With HSE, we obtain for a tin dopant on a cadmium site in wurtzite cadmium(II) selenide (space group P63mc, No. 186) (chemical potentials referenced to the elemental phases) (remark: not checked against measurements) an E_form (E_F at midgap) of 0.97 eV, a lowest-formation-energy charge state at midgap of 2 e, a formation energy in the +2 charge state with the Fermi level at the valence band maximum of -0.61 eV, a formation energy in the +1 charge state with the Fermi level at the valence band maximum of 0.41 eV and a formation energy in the 0 charge state with the Fermi level at the valence band maximum of 1.66 eV. Calculations on Si on As's site in As2Se3 (space group C2/m) (on the 4i site with 6 Se neighbours at a mean 2.68 Å, with the pure elements as reservoirs) with rev-vdW-DF2 with HSE06 band edges (remark: not checked against measurements) yield an E_form (E_F at midgap) of -0.27 eV and a lowest-formation-energy charge state at midgap of 1 e. Calculations on the iron interstitial in baddeleyite (zirconium oxide) (chemical potentials referenced to the elemental phases) with r2SCAN with HSE06 band edges (remark: a lower state may be missing; not checked against measurements) yield an E_form (E_F at midgap) of 1.45 eV and a lowest-formation-energy charge state at midgap of 2 e. With r2SCAN with HSE06 band edges, we obtain for an arsenic dopant on a tin site in rutile stannic oxide (chemical potentials referenced to the elemental phases) (remark: not checked against measurements) an E_form (E_F at midgap) of 1.52 eV and a lowest-formation-energy charge state at midgap of 1 e. Calculations on a boron dopant on an oxygen site in anatase titania (chemical potentials referenced to the elemental phases) with rev-vdW-DF2 with HSE06 band edges (remark: an unsure finite-size correction; not checked against measurements) yield an E_form (E_F at midgap) of -2.99 eV and a lowest-formation-energy charge state at midgap of 5 e. With r2SCAN+rVV10 with HSE06 band edges, we obtain for the tantalum interstitial in rhombohedral indium(II) selenide (chemical potentials referenced to the elemental phases) (remark: a lower state may be missing; not checked against measurements) an E_form (E_F at midgap) of 2.88 eV and a lowest-formation-energy charge state at midgap of 2 e. Calculations on a bismuth dopant on a germanium site in zincblende Ge0.5Si0.5 (chemical potentials referenced to the elemental phases) with HSE (remark: not checked against measurements) yield an E_form (E_F at midgap) of 1.50 eV, a lowest-formation-energy charge state at midgap of 1 e and a formation energy in the +1 charge state with the Fermi level at the valence band maximum of 0.95 eV. Calculations on an yttrium dopant on a titanium site in tetragonal lead titanium oxide (space group P4mm, No. 99) (chemical potentials referenced to the elemental phases) with HSE (remark: a hybrid suits this metal reservoir poorly; not checked against measurements) yield an E_form (E_F at midgap) of 0.32 eV, a lowest-formation-energy charge state at midgap of -1 e and a formation energy in the -1 charge state with the Fermi level at the valence band maximum of 1.90 eV. Calculations on As on Si's site in Si2CN4 (space group Aea2) (with the pure elements as reservoirs) with rev-vdW-DF2 with HSE06 band edges (remark: not checked against measurements) yield an E_form (E_F at midgap) of 4.47 eV and a lowest-formation-energy charge state at midgap of -1 e. Calculations on a beryllium dopant on a boron site in c-boron monophosphide (chemical potentials referenced to the elemental phases) with r2SCAN with HSE06 band edges (remark: not checked against measurements) yield an E_form (E_F at midgap) of 1.02 eV and a lowest-formation-energy charge state at midgap of -1 e. With rev-vdW-DF2 with HSE06 band edges, we obtain for a tin dopant on a hafnium site in hafnium dioxide (space group P42/nmc, No. 137) (chemical potentials referenced to the elemental phases) (remark: not checked against measurements) an E_form (E_F at midgap) of 5.94 eV and a lowest-formation-energy charge state at midgap of 0.00 e. Calculations on interstitial Fe in wurtzite GaN (space group P63mc) (with the pure elements as reservoirs) with rev-vdW-DF2 with HSE06 band edges (remark: a lower state may be missing; not checked against measurements) yield an E_form (E_F at midgap) of 5.02 eV and a lowest-formation-energy charge state at midgap of 2 e. Calculations on the lithium interstitial in B1 magnesia (chemical potentials referenced to the elemental phases) with HSE (remark: a lower state may be missing; not checked against measurements) yield an E_form (E_F at midgap) of 1.96 eV, a lowest-formation-energy charge state at midgap of 1 e and a formation energy in the +1 charge state with the Fermi level at the valence band maximum of -1.31 eV. With HSE, we obtain for P on Cu's site in Cu2O (space group Pn-3m) (with the pure elements as reservoirs) (remark: not checked against measurements) an E_form (E_F at midgap) of 1.68 eV, a lowest-formation-energy charge state at midgap of 1 e, a formation energy in the +1 charge state with the Fermi level at the valence band maximum of 0.66 eV, a formation energy in the -1 charge state with the Fermi level at the valence band maximum of 2.75 eV and a formation energy in the -2 charge state with the Fermi level at the valence band maximum of 4.25 eV. Calculations on interstitial N in ZnInGaO4 (space group R3m) (with the pure elements as reservoirs) with rev-vdW-DF2 with HSE06 band edges (remark: a lower state may be missing; not checked against measurements) yield an E_form (E_F at midgap) of 3.72 eV and a lowest-formation-energy charge state at midgap of 1 e. With rev-vdW-DF2 with HSE06 band edges, we obtain for a gallium dopant on a silicon site in β-trisilicon tetranitride (chemical potentials referenced to the elemental phases) (remark: not checked against measurements) an E_form (E_F at midgap) of 1.70 eV and a lowest-formation-energy charge state at midgap of -1 e. With HSE, we obtain for a germanium dopant on a niobium site in ferroelectric LN (space group R3c, No. 161) (chemical potentials referenced to the elemental phases) (remark: a hybrid suits this metal reservoir poorly; not checked against measurements) an E_form (E_F at midgap) of 5.36 eV, a lowest-formation-energy charge state at midgap of -1 e, a formation energy in the +3 charge state with the Fermi level at the valence band maximum of 1.91 eV and a formation energy in the -1 charge state with the Fermi level at the valence band maximum of 7.98 eV. Calculations on the oxygen interstitial in GeAsSe (space group Pnna, No. 52) (chemical potentials referenced to the elemental phases) with r2SCAN+rVV10 with HSE06 band edges (remark: a lower state may be missing; not checked against measurements) yield an E_form (E_F at midgap) of -0.89 eV and a lowest-formation-energy charge state at midgap of 0.00 e. With r2SCAN with HSE06 band edges, we obtain for the zinc interstitial in alpha-aluminum trifluoride (chemical potentials referenced to the elemental phases) (remark: a lower state may be missing; an unsure finite-size correction; not checked against measurements) an E_form (E_F at midgap) of 1.84 eV and a lowest-formation-energy charge state at midgap of 2 e. Calculations on an arsenic dopant on a silicon site in hafnon (hafnium orthosilicate) (chemical potentials referenced to the elemental phases) with HSE (remark: not checked against measurements) yield an E_form (E_F at midgap) of 6.00 eV, a lowest-formation-energy charge state at midgap of 1 e, a formation energy in the +1 charge state with the Fermi level at the valence band maximum of 2.39 eV and a formation energy in the -1 charge state with the Fermi level at the valence band maximum of 11.36 eV. Calculations on a lanthanum dopant on a tungsten site in 2H-tungsten disulphide (space group P63/mmc, No. 194) (chemical potentials referenced to the elemental phases) with rev-vdW-DF2 with HSE06 band edges (remark: not converged with the cell's size; not checked against measurements) yield an E_form (E_F at midgap) of 1.84 eV and a lowest-formation-energy charge state at midgap of -2 e. With r2SCAN with HSE06 band edges, we obtain for a substitutional tellurium dopant in diamond-cubic germanium (space group Fd-3m, No. 227) (chemical potentials referenced to the elemental phases) (remark: an unsure finite-size correction; not checked against measurements) an E_form (E_F at midgap) of 1.83 eV and a lowest-formation-energy charge state at midgap of 2 e. With rev-vdW-DF2 with HSE06 band edges, we obtain for the ruthenium interstitial in 2H-tungsten(IV) selenide (chemical potentials referenced to the elemental phases) (remark: a lower state may be missing; not checked against measurements) an E_form (E_F at midgap) of 3.97 eV and a lowest-formation-energy charge state at midgap of 0.00 e. With r2SCAN with HSE06 band edges, we obtain for the magnesium interstitial in ordered In0.125Al0.875N (space group Cm, No. 8) (ordered alloy, chemical potentials referenced to the elemental phases) (remark: a lower state may be missing; not checked against measurements) an E_form (E_F at midgap) of 2.47 eV and a lowest-formation-energy charge state at midgap of 2 e. Calculations on an antimony dopant on an aluminum site in YAl3N4 (space group Cm, No. 8) (ordered compound, not a random alloy, Wyckoff site 2a, 4 × N at d_avg = 1.96 Å, Δμ_i = 0 for every element i (relative to the pure element)) with HSE (remark: not checked against measurements) yield an E_form (E_F at midgap) of 4.61 eV, a lowest-formation-energy charge state at midgap of 2 e, a formation energy in the +2 charge state with the Fermi level at the valence band maximum of 0.86 eV, a formation energy in the 0 charge state with the Fermi level at the valence band maximum of 4.70 eV and a formation energy in the -2 charge state with the Fermi level at the valence band maximum of 10.41 eV. Calculations on a vanadium dopant on an aluminum site in wurtzite aluminium nitride (space group P63mc, No. 186) (chemical potentials referenced to the elemental phases) with HSE (remark: a hybrid suits this metal reservoir poorly; not checked against measurements) yield an E_form (E_F at midgap) of 1.31 eV, a lowest-formation-energy charge state at midgap of 0.00 e, a formation energy in the +2 charge state with the Fermi level at the valence band maximum of -2.33 eV, a formation energy in the +1 charge state with the Fermi level at the valence band maximum of -1.01 eV, a formation energy in the 0 charge state with the Fermi level at the valence band maximum of 1.31 eV and a formation energy in the -1 charge state with the Fermi level at the valence band maximum of 5.96 eV. Calculations on a copper dopant on a gallium site in α-gallia (chemical potentials referenced to the elemental phases) with HSE (remark: not checked against measurements) yield an E_form (E_F at midgap) of 4.10 eV, a lowest-formation-energy charge state at midgap of -1 e, a formation energy in the +2 charge state with the Fermi level at the valence band maximum of 3.57 eV, a formation energy in the +1 charge state with the Fermi level at the valence band maximum of 3.86 eV, a formation energy in the 0 charge state with the Fermi level at the valence band maximum of 4.27 eV and a formation energy in the -1 charge state with the Fermi level at the valence band maximum of 6.42 eV. Calculations on the gold interstitial in zincblende indium(III) arsenide (space group F-43m, No. 216) (chemical potentials referenced to the elemental phases) with rev-vdW-DF2 with HSE06 band edges (remark: a lower state may be missing; not checked against measurements) yield an E_form (E_F at midgap) of 1.28 eV and a lowest-formation-energy charge state at midgap of 1 e. With rev-vdW-DF2 with HSE06 band edges, we obtain for interstitial Si in rhombohedral YOF (space group R-3m) (with the pure elements as reservoirs) (remark: a lower state may be missing; the guest may have taken a host atom's site; an unsure finite-size correction; not checked against measurements) an E_form (E_F at midgap) of 4.15 eV and a lowest-formation-energy charge state at midgap of 4 e. With r2SCAN with HSE06 band edges, we obtain for a zirconium dopant on a gallium site in cubic gallium(III) phosphide (chemical potentials referenced to the elemental phases) (remark: not checked against measurements) an E_form (E_F at midgap) of 0.64 eV and a lowest-formation-energy charge state at midgap of 1 e. With HSE, we obtain for the nitrogen interstitial in hexagonal lanthanum(III) oxide (space group P-3m1, No. 164) (chemical potentials referenced to the elemental phases) (remark: a lower state may be missing; not checked against measurements) an E_form (E_F at midgap) of 3.52 eV, a lowest-formation-energy charge state at midgap of -1 e, a formation energy in the +3 charge state with the Fermi level at the valence band maximum of -1.50 eV, a formation energy in the +2 charge state with the Fermi level at the valence band maximum of -0.30 eV, a formation energy in the +1 charge state with the Fermi level at the valence band maximum of 1.36 eV and a formation energy in the 0 charge state with the Fermi level at the valence band maximum of 3.64 eV. Calculations on B on Si's site in GeSi3 (space group P-4m2) (an ordered alloy, on the 1c site with 4 Si neighbours at a mean 2.36 Å, with the pure elements as reservoirs) with rev-vdW-DF2 with HSE06 band edges (remark: not checked against measurements) yield an E_form (E_F at midgap) of 0.42 eV and a lowest-formation-energy charge state at midgap of -1 e.